Si-terminated IrSi(011) slab (axes b < a < c) carrying adsorbed CH2NCH by rev-vdW-DF2 (remark: this method missed its lab check) => energy of formation from CH4(g), NH3(g) and H2(g) 2.55 eV
O atom adsorbed on the Al/Co-terminated (110) surface of CoAl by RPBE//rev-vdW-DF2 (remark: the same calculation in rev-vdW-DF2 missed its lab check) => ΔE_form (ref. H2O(g) and H2(g)) -0.31 eV